Calculated properties

hydroxylated α-cristobalite SiO₂(101) (4.9 OH/nm², single silanols), etch step (*O)3Si(OH) + HCOOH(g) → (*O)2Si(OCHO)(OH) + *OH (HCOOH breaking the Si-O back bond), 1.63 nm² cell
functional: r²SCAN+rVV10
remark: so low a frequency is only rough
lower limit of the transition-state imaginary vibrational frequency: 69 1/cm

OH/NH-covered β-Si₃N₄(0001), with 6.0 OH nm⁻² and 6.0 NH nm⁻², reaction N-H* + Hf(OtBu)4 → N-Hf(OtBu)3* + tBuOH (Hf(OtBu)4 = tetrakis(tert-butoxo)hafnium), 1.50 nm² cell
functional: r²SCAN+rVV10
remark: the slab has a lower form
TS imaginary frequency (lower bound): 1013 1/cm

Si₀.₅Ge₀.₅(100)-(2×1) with its dimer atoms each bearing one H, etch step (*Ge)Ge(OH)3 + H2O(g) + H2O(g) → *GeH + Ge(OH)4(g) + H2O(g) (H2O breaking the last Ge-Ge back bond, with a second H2O as the proton's relay; once the site has reacted with 2 H2O), 1.22 nm² cell
functional: r²SCAN+rVV10
remark: one random arrangement of the alloy
lower limit of the imaginary vibrational frequency at the transition state: 40 1/cm

clean silicon (001) surface with the 2×1 reconstruction, reaction SiH3Cl(g) → SiH2Cl* + H* (dissociative adsorption) at facing atoms of two dimer rows (bare Si and bare Si), 2.36 nm² cell
functional: r²SCAN+rVV10
remark: so low a frequency is only rough
lower limit of the transition-state imaginary vibrational frequency: 122 1/cm